When K3SrSi8 in P-3m1 is calculated with DFT (r2SCAN), the crystal density is 2.39 g/cm^3, the cohesion energy is 3.56 eV atom⁻¹ and the total DOS at the Fermi energy is 0.321 per eV per atom. When CoCs2O3 in No. 63 is calculated with r2SCAN+U, the crystal density is 4.61 g/cm^3 and the formation energy with respect to competing phases is 19 meV per atom. When NdN in P63mc is calculated with DFT (LDA), the crystal density is 6.88 g/cm^3 and the formation energy with respect to competing phases is 101 meV per atom. Experimentally, NdN (Fm-3m) has a density of 7.693 g/cm³ (X-ray). We ran DFT (r2SCAN) on NaPtGa2Al4 in P4/mmm and found that its crystal density is 5.18 g/cm^3, its cohesion energy is 3.82 eV atom⁻¹ and its total DOS at the Fermi energy is 0.284 per eV per atom. We ran DFT (r2SCAN) on InNi2O4 in No. 227 and found that its crystal density is 6.43 g/cm^3, its formation energy with respect to competing phases is 63 meV per atom, its cohesion energy is 4.63 eV atom⁻¹ and its total DOS at the Fermi energy is 0.45 per eV per atom. When Cu2MgLi3Si2 in No. 115 is calculated with DFT (r2SCAN), the crystal density is 3.62 g/cm^3, the formation energy with respect to competing phases is 33 meV per atom, the cohesion energy is 3.18 eV atom⁻¹ and the total DOS at the Fermi energy is 0.19 per eV per atom. When GeO2 in No. 87 (spin-restricted) is calculated with r2SCAN+U, the crystal density is 5.10 g/cm^3. In experiments on GeO2 (α, tetragonal, P42/mnm), the density is 6.239 g/cm³ (293 K). We ran r2SCAN+rVV10 on SiB6As in P-1 and found that its crystal density is 3.24 g/cm^3, its formation energy with respect to competing phases is 21 meV per atom and its cohesion energy is 5.87 eV atom⁻¹.